DFT results

[r2SCAN meta-GGA] Mg14CuAl (P-6m2), neutral Al-on-Mg antisite (next to 12 Mg), 48-atom cell, from the pure elements: formation energy = -0.06 eV
[r2SCAN meta-GGA] Sr2MgIn7 (P-4m2), neutral Sr-on-Mg antisite, 40-atom cell, from the pure elements: formation energy = 0.46 eV
[r²SCAN+SOC] Ba-Ru-In compound BaRuIn3 (Pm-3m), neutral missing indium atom, 40-atom cell, from the pure elements (remark: doubtful: it includes the strain energy of another functional's geometry): formation energy = 2.08 eV
[MACE-MPA-0 (machine-learned potential)] cubic CuRh2O4, neutral missing copper atom, 28-atom cell, from the pure elements: formation energy = 0.87 eV
[GGA-PBEsol] Ta-Mo compound Ta7Mo (Pmmm), neutral missing tantalum atom (site 4 of 5), 32-atom cell, Mo-rich: formation energy = 3.63 eV
[WC] Ge5Se2Te3 (Cm), neutral Ge vacancy (site 5 of 5), 30-atom cell, from the pure elements (remark: doubtful: it includes the strain energy of another functional's geometry): formation energy = 0.79 eV
[PET-MAD-S 1.6 (machine-learned potential)] Sc-Au-Ag-In compound Sc4AuAg2In (R-3m), neutral missing gold atom, 32-atom cell, from the pure elements: formation energy = 2.66 eV
[DFT-LDA] Na2MnSiSe4 (P-4), neutral Mn vacancy (site 2 of 2), 32-atom cell, from the pure elements (remark: doubtful: it includes the strain energy of another functional's geometry): formation energy = 1.47 eV
[HSE06 hybrid DFT] In5Ga2AsSb6 (P1), neutral arsenic on the gallium site (next to 4 Sb), 28-atom cell, from the pure elements (remark: doubtful: it includes the strain energy of another functional's geometry): formation energy = 1.62 eV
[PET-OMat-S (machine-learned potential)] Ru-Ni-Cu-Al compound RuNiCu4Al6 (P4mm), neutral missing aluminum atom (site 6 of 6), 48-atom cell, from the pure elements: formation energy = 3.27 eV
[MACE-MPA-0+D3(BJ) (machine-learned potential)] rubidium lithium zirconium telluride Rb2Li2ZrTe4 (C2), neutral zirconium on the lithium site (site 2 of 2), 36-atom cell, from the pure elements: formation energy = 1.05 eV
[r2SCAN meta-GGA] cubic potassium hexabromoiridate, neutral missing bromine atom, 36-atom cell, from the pure elements: formation energy = 1.17 eV
[GGA-PBEsol] Fe-Pt-Ni compound FePt2Ni (P4/mmm), neutral missing nickel atom, 32-atom cell, from the pure elements: formation energy = 1.60 eV
[rVV10] BiSbSe3 (Pmn2_1), neutral oxygen at an interstitial site, 40-atom cell, from the pure elements: formation energy = -0.84 eV
[MACE-MPA-0 (machine-learned potential)] Ti-Zn-Al compound Ti5ZnAl4 (P4/mmm), neutral missing titanium atom (site 1 of 3), 40-atom cell, from the pure elements: formation energy = 1.91 eV
[HSE06 hybrid DFT] Mg-Rh-Ga compound MgRhGa (P31m), neutral missing rhodium atom (next to 6 Ga and 3 Mg), 27-atom cell, from the pure elements (remark: doubtful: it includes the strain energy of another functional's geometry): formation energy = 1.73 eV
[GGA-PBEsol] CsBiO2 (C2/c), neutral Cu interstitial, 32-atom cell, from the pure elements: formation energy = 1.98 eV
[GGA-PBEsol] ZnMnAsO (P4/nmm), neutral O interstitial, 32-atom cell, from the pure elements (remark: doubtful): formation energy = -0.69 eV
[optB88-vdW] TlCuHfSe3 (Cmcm), neutral Tl vacancy, 36-atom cell, from the pure elements (remark: doubtful: it includes the strain energy of another functional's geometry): formation energy = 1.21 eV
[optB88-vdW] Mg-Au-Sn compound Mg4Au2Sn (R-3m), neutral missing magnesium atom (11-fold site), 28-atom cell, from the pure elements (remark: doubtful: it includes the strain energy of another functional's geometry): formation energy = 0.71 eV
[PET-MAD-S 1.6 (machine-learned potential)] platinum vanadium molybdenum selenide PtVMoSe6, neutral missing selenium atom (next to 2 Mo and 1 Pt) in a sheet, 27-atom cell, from the pure elements: formation energy = 1.35 eV
[GGA-PBEsol] Ti-Cu-Zn compound Ti3CuZn2 (P4/mmm), neutral hydrogen at an interstitial site, 24-atom cell, from the pure elements: formation energy = -0.61 eV
[BEEF-vdW] calcium vanadium nitride Ca2VN3 (Cmc2_1), neutral interstitial vanadium, 36-atom cell, from the pure elements (remark: doubtful: it includes the strain energy of another functional's geometry): formation energy = 3.64 eV
[r²SCAN+SOC] scandium bismuth selenide Sc5BiSe4 (Immm), neutral missing scandium atom (site 2 of 3), 30-atom cell, from the pure elements (remark: doubtful: it includes the strain energy of another functional's geometry): formation energy = 0.65 eV